Computed values

| compound | symmetry | case | method | remark | result |
|---|---|---|---|---|---|
| isolated slab with 8 metal-atom layers built from bulk P21/c HfO$_2$ in the (011) orientation | - | equilibrium in-plane lattice, per-area values based on the as-cut area, adsorbate-free | HSE06 on r2SCAN+rVV10 geometries | not checked against measurements; the k-mesh can miss a band edge | VBM depth below the mean vacuum level of the two faces 7.08 eV; χ (mean of both faces) 1.69 eV; calculated energy band gap (counting any surface states) 5.40 eV |
| dissociative ionization of gaseous B(NH$_3$) to B + NH$_3$⁺ + 2 e⁻ by electron impact | - | - | CCSD(T)//ωB97X-D3(BJ) | not checked against measurements; the neutral has a lower form | 0 K thermochemical limit for the reaction 10.62 eV |
| amorphous InGaZnO$_4$ | - | O atom (bonded to 1 In, 2 Ga and 1 Zn; 3.96 Å from the defect) at interstitial H (charge -1; as H on metal; nearest metals Zn at 1.7 Å, Ga at 1.9 Å, In at 3.0 Å, In at 3.3 Å and Zn at 3.4 Å) | HSE06 on r2SCAN geometries | such values missed their lab check; a learned potential made the glass; usually not the lowest form at this charge | oxygen-17 quadrupolar coupling C_Q -2.67 MHz |
| perovskite KTaO3 | - | (001) film at -3% biaxial strain, space group P4mm, pseudocubic axes a ≤ b, single domain at 0 K and fixed strain | DFT (PBEsol) | the same calculation in r2SCAN+rVV10 missed its lab check; functionals give different space groups; r2SCAN+rVV10 missed a lab check of how strain shifts anatase's soft mode; the soft mode is very sensitive to the pseudopotentials | field-induced polarization perpendicular to the film at 1 MV/cm, for the softer field polarity 1.32 μC/cm2; ESD (1 MV/cm, field normal to film, softer sense) 0.65 J/cm³ |
| amorphous oxide with a metal composition of In:Ga:Zn = 4:2:3 | - | In atom (with a share of the trapped electrons; neighbours O at 2.11, 2.11 and 2.23 Å; nearest metal In at 2.80 Å; 2.76 Å from the defect) at interstitial H (charge -1; as a hydroxyl; nearest metals In at 2.6 Å, In at 2.7 Å, In at 2.8 Å, In at 2.8 Å and Zn at 3.1 Å) | r2SCAN meta-GGA | such values missed their lab check, which had only other elements; a learned potential made the glass; it may ionize in a larger cell; metals trap two of the electrons, and in HSE06 such forms are almost never as stable as charge +1; includes a lasting rearrangement of the glass | ¹¹⁵In NQCC (C_Q) -322 MHz; electric field gradient asymmetry parameter 0.64 |
| Zr(NEtMe)4 adsorbed on bare Mo(110) | - | adsorbed as the whole molecule, 0.65 per square nanometre | r2SCAN+rVV10 | - | shortest N(adsorbate)-Mo(surface) bond length 2.29 Å; largest change in d(Zr–N) from the free to the adsorbed molecule 0.161 Å; largest change in d(C–N) from the free to the adsorbed molecule 0.025 Å; largest change in d(C–H) from the free to the adsorbed molecule 0.025 Å |
| *SiBr$_2$Cl$_2$ → *SiBrCl$_2$ + *Br on C54-TiSi$_2$(111) (Si-terminated) | - | - | rev-vdW-DF2 | this method missed its lab check | E$_a$ from the adsorbed reactant 0.40 eV; apparent activation barrier, referenced to the gas-phase reactant -0.05 eV |
| zinc-blende BP | F-43m | Sn on P's site, charge -1 | r2SCAN meta-GGA | - | distance of the tin atom from its nominal lattice position 0.00 Å |
| gas-phase dissociative electron attachment e⁻ + Rh(thd)(CO)2 → Rh(CO)2⁻ + thd | - | thd: 2,2,6,6-tetramethyl-3,5-heptanedionato | B2GP-PLYP-D3(BJ)//ωB97X-D3(BJ) | not checked against measurements | 0 K thermochemical limit for the reaction 1.92 eV |
| the aqueous conversion of [As(C2H4NO2)(OH)2] (seesaw, singlet, ligand bound by 1 amine N and 1 carboxyl O) to [AsO(C2H4NO2)] (trigonal pyramidal, singlet, ligand bound by 1 amine N and 1 carboxyl O) | - | balanced by liquid water; ligand, in any protonation state: glycinate | ωB97M-V/SMD//B3LYP-D4 with no outer waters | not checked against measurements | ΔG⦵ at 25 °C 9.7 kJ mol⁻¹ |
| lone gold atom on a free-standing one-layer 1H-MoS$_2$ membrane with one missing S atom in the top face | - | - | HSE06+rVV10 on r2SCAN+rVV10 geometries | the same calculation in r2SCAN+rVV10 missed its lab check | E$_{ads}$ at the most favorable site, referenced to the isolated atom, positive for binding 3.24 eV; saddle-point energy for passing through, measured from the free-atom limit 2.49 eV; energy of the most strongly bound site measured from the adatom state on the pristine sheet -2.44 eV; relative energy of the pass-through transition state (zero: adatom on pristine sheet) 3.29 eV |
| sixfold-coordinated site on GaF$_3$(01$\bar{1}$2) | - | reaction Ga(CH3)3* → Ga vacancy + Ga(CH3)3(g) at a top Ga atom (originally bonded to 6 F), 2.01 nm² supercell | ωB97M-V//r2SCAN+rVV10 | not checked against measurements; a state may be metastable | desorption energy of the etching product 2.84 eV |